Calculated properties

[DFT-PBEsol] Hf4Mn (Ibam, #72), (001) in-plane biaxial strain of +1%: volume per atom = 19.7 Å3/atom
[DFT-PBEsol] BaCaP (P4/nmm): volume per atom = 28.8 Å3/atom